Simulation summary

Compound & Symmetry & Theory & Result \\
\hline
AlBiPo & R-3m & r²SCAN+rVV10 & net spin moment 0.0 μB per atom \\
GaGeS & R-3m & r²SCAN, averaged at 300 K & ⟨m$_h$*⟩ 0.40 m₀ \\
BiI$_3$ & C2/m, monoclinic & r²SCAN+D4 & DOS effective mass of electrons m$_{de}$ 1.15 m₀; minimum CB to CB+1 separation ΔE$_{min}$ around the CBM 0.07 eV; smallest principal value of the conduction-band effective mass tensor 0.23 m₀; heaviest principal electron mass 2.44 m₀; energy separation to the next conduction band at the CBM 0.31 eV; hole DOS mass 3.36 m₀ \\
Nb$_4$CoCu & P4/mcc, tetragonal & DFT-r2SCAN & formation enthalpy 0.0 eV/atom \\
LiGaSi$_2$O$_6$ clinopyroxene & C2/c, monoclinic & DFT-HSE06 & calculated minimum direct energy gap 6.64 eV; theoretical density 3.72 g/cm^3; signed distance to the hull of all other phases (positive above) 39 meV atom⁻¹ \\
NdRe$_2$B$_2$ & Fddd, orthorhombic & DFT-r2SCAN & formation enthalpy -0.3 eV/atom \\
ThSnS & I4/mmm, tetragonal & DFT-r2SCAN & net spin moment 0.0 μB per atom \\
BiSeI & P2$_1$/m, monoclinic & r²SCAN+rVV10 & static ε$_r$ 30 \\
Ba$_2$Mn$_2$CuAs$_3$ & P6$_3$/mmc, hexagonal & DFT-r2SCAN & largest atomic magnetic moment 4.09 Bohr magnetons; saturation magnetic polarisation J$_s$ 0.00 T; energy gain of the FM state over the most stable alternative spin configuration -262 meV per magnetic atom \\
Ta$_3$Te$_2$ & I4/mmm, tetragonal & DFT (LDA) & volume 21 Å³ per atom \\
BaHgSi & P63/mmc & DFT-r2SCAN & formation enthalpy -0.5 eV/atom \\
Pr$_3$Ga$_5$O$_{12}$ & Pmc2$_1$, orthorhombic & DFT-r2SCAN & formation enthalpy -2.6 eV/atom \\
SmBiV$_2$O$_8$ & I$\bar{4}$m2, tetragonal & DFT-r2SCAN & static ε$_r$ 26 \\
Ni$_3$Ga$_4$Al$_3$ & Im$\bar{3}$m, cubic & DFT-r2SCAN & theoretical density 6.20 g/cm^3; E$_{coh}$ per atom 3.98 eV/atom; density of states at the Fermi energy 0.247 per eV per atom \\
Ca4NCl5 & C2/m & DFT-r2SCAN & formation enthalpy -2.3 eV/atom \\
VFeSb & F-43m & DFT-r2SCAN & volume 17 Å³ per atom \\